| formula | case | theory | remark | result |
|---|---|---|---|---|
| amorphous InGaZnO4 | reaction In-O + HBr → In-Br + H-O of one molecule with one In-O bond, at one 2.19 Å bond picked as typical, with the attacked In bonded to 6 O, and the leaving O to 4 In at angles of 108°, 112° and 139° to the bond | rev-vdW-DF2 on r2SCAN+rVV10 geometries | the same calculation in r2SCAN+rVV10 missed its lab check on reaction energies; a learned potential made the glass; other bonds change too; the search is unsure in glasses with a metal; the molecule falls apart with no barrier; the attacked bond doesn't fully break | energy of reaction from the separated gas molecule and glass, negative when energetically favored 2.27 eV |
| a-HfAl<sub>2</sub>O<sub>5</sub> | reaction Al-O + HCl → Al-Cl + H-O of one molecule with one Al-O bond, lowest obtained in a survey of bonds of the same type | PBE0-D3(BJ) on r2SCAN+rVV10 geometries | the same calculation in r2SCAN+rVV10 missed its lab check on reaction energies; a learned potential made the glass; the search is unsure in glasses with a metal; includes a lasting rearrangement of the glass | energy of reaction from the separated gas molecule and glass, negative when energetically favored -0.59 eV |
| reaction NH* → H* + N* on Al/Co-terminated CoAl(110) precovered with 6.6 AlCl per nm² | 0.91 nm² surface supercell | RPBE//rev-vdW-DF2 | not checked against measurements | energy change of the surface reaction, each species adsorbed on its own 0.20 eV |
| ligand release Al(CH<sub>3</sub>CH(CH<sub>2</sub>)CH<sub>3</sub>)(CH<sub>3</sub>O)* → Al(CH<sub>3</sub>O)* + CH<sub>3</sub>CH(CH<sub>2</sub>)CH<sub>3</sub>* on the Al-terminated D023 ZrAl<sub>3</sub>(110) slab | - | optB88-vdW//rev-vdW-DF2 | this method puts whole depositions too far uphill | energy change of the surface reaction, each species adsorbed on its own 0.76 eV |
| amorphous Nb2O5 | reaction Nb-O + HF → Nb-F + H-O of one molecule with one Nb-O bond, at one 1.9 Å bond picked as typical, with the attacked Nb bonded to 6 O, and the leaving O to 3 Nb at angles of 106° and 131° to the bond | PBE0-D3(BJ) on r2SCAN+rVV10 geometries | the same calculation in r2SCAN+rVV10 missed its lab check on reaction energies; a learned potential made the glass; the search is unsure in glasses with a metal; the attacked bond doesn't fully break | energy of reaction from the separated gas molecule and glass, negative when energetically favored 0.21 eV |
| H atom transfer from adsorbed CH<sub>3</sub>CH(CH<sub>3</sub>)CH<sub>3</sub> to the Al-terminated NiAl(100) surface, leaving CH<sub>3</sub>C(CH<sub>3</sub>)CH<sub>3</sub>* | - | r2SCAN+rVV10//rev-vdW-DF2 | not checked against measurements | energy change of the surface reaction, each species adsorbed on its own -0.47 eV |
| surface reaction SiCl<sub>2</sub>_ads → SiCl_ads + Cl_ads on tetragonal MoSi<sub>2</sub>(110) terminated by both Mo and Si atoms | - | rev-vdW-DF2 | not checked against measurements | energy change of the surface reaction, each species adsorbed on its own -0.30 eV |
| the reaction SiFI2* → SiFI* + I* on Si-terminated Mo5Si3(110) | - | RPBE//rev-vdW-DF2 | not checked against measurements | energy change of the surface reaction, each species adsorbed on its own -1.32 eV |
| reaction Ir(C2H4)2(Cp)* + H* → Ir(C2H4)2* + CpH* on Ir(100) | - | RPBE//rev-vdW-DF2 | this method puts whole depositions too far uphill; a bond is so stretched that an adsorbate may be little more than its pieces | energy change of the surface reaction, each species adsorbed on its own -2.79 eV |
| otherwise H-covered Ge(001)-2×1 | reaction H* + Cl* → HCl(g) (recombinative desorption) at neighbouring atoms of two dimers in one row (Ge-H and Sn-Cl), 2.56 nm² cell | r2SCAN+rVV10 | not checked against measurements | reaction energy to the separated products 2.15 eV |
| the reaction Cu(P(CH3)3)(Cp)* → Cu(cyclo[CCHCHCHCH])(P(CH3)3)* + H* on Al/Cu-terminated η2-CuAl(001) (axes b < c < a) | - | RPBE//rev-vdW-DF2 | this method puts whole depositions too far uphill | energy change of the surface reaction, each species adsorbed on its own -0.41 eV |
| clean wurtzite ZnO(10-10) surface | etch step F2(g) → 2 F (each on 2 Zn) (F2 breaking its F-F bond), 1.34 nm² supercell | RPBE//r2SCAN+rVV10 | not checked against measurements | relative energy of the product (separated reactants = 0) -3.57 eV |